Simulation summary

Within r2SCAN, SiGe:Zn (F-43m, N_Zn = 7.3×10²⁰ cm⁻³, 3.12% of Si sites) (chemically ordered alloy, ordered neutral dopants, lattice constants fixed at pristine r2SCAN values, dopant site symmetry -43m) (remark: not checked against measurements) is found to have a mean Zn nearest-neighbour bond length of 2.405 Å, an off-centre displacement of zinc of 0.00 Å and an average bond length of the replaced host atom before doping of 2.402 Å.
Within r2SCAN, 4H-SiC (P63mc) with Zn on 1.56% of the Si sites (7.6×10²⁰ cm⁻³) (periodic array of neutral dopants, site beside 4 C (hexagonal), at the undoped r2SCAN lattice, site symmetry 3m) (remark: not checked against measurements; another form is close in energy, and other methods may prefer it) is found to have a mean Zn nearest-neighbour bond length of 2.038 Å, a shortest distance from Zn to an atom in its first coordination shell of 2.019 Å, a d_max(Zn–NN) of 2.045 Å, an off-centre displacement of zinc of 0.02 Å, a magnetic moment per dopant atom of 1.99 Bohr magnetons and an average bond length of the replaced host atom before doping of 1.888 Å.